Computed values

KPt2Se3 (R-3m)
functional: r²SCAN+rVV10
bulk modulus: 35 GPa

SnGe11N16 (Pm)
functional: r²SCANh
remark: with spin-orbit coupling
energy above competing phases: 36 meV/atom

CuAu4 (R-3m), Vac_Cu^0
functional: r²SCAN
change of the net moment by a vacancy: 0.00 μB

Y17Bi6AlO36 (P1)
functional: r²SCAN with spin-orbit coupling
spin splitting at the conduction edge in r2SCAN: 22 meV
linear coefficient of the conduction edge's spin splitting in r2SCAN: 0.13 eV Å
share of Rashba's pattern in the conduction edge's spins in r2SCAN: 5 %
share of the conduction edge's spins on one axis in r2SCAN: 71 %
overall share of the conduction edge's spins on one axis in r2SCAN: 69 %
valley splitting of the valence edge in r2SCAN: 0.000 meV

Tl2Mg3Cl8 (C2/m)
functional: r²SCAN+rVV10
formation energy: -1.9 eV per atom

niobium(II) oxide (Pm-3m)
functional: r²SCAN
elongation of the equilibrium shape: 1
flatness of the equilibrium shape: 1
share of the equilibrium shape on its main form of face: 65 %
mean surface energy of the equilibrium shape: 1.815 J/m²
formation energy of a 5 nm particle: -2.029 eV per atom
sphericity of the equilibrium shape: 0.90

InAlS3 (P61)
functional: r²SCAN+rVV10, without spin-orbit coupling, over all directions
mean electron effective mass: 0.76 electron masses

SrPbGeO4 (P212121)
functional: r²SCAN+rVV10
calculated band gap: 4.0 eV